Simulation summary

According to PBEsol, Br11IPb2Th2 (P1, No. 1) has a mean electronic relative permittivity of 4.530 and a long-wavelength refractive index (mean over directions) of 2.128.